DFT results

We ran Meep, on r2SCAN on MnNi₇ in Fm-3m (gap: HSE06, wavelength: 230, period: 100, width: 30, height: 150) and found that its WGP ER (λ = 230 nm) is 25.2 dB and its optical transmission through the wire-grid polarizer (WGP) at 230 nm is 41 %.